At the MGGAC level, the (100) face of Ti2VC3 (I4/mmm, No. 139) (4.5 Å film) shows a calculated bandgap energy of 0.00 eV.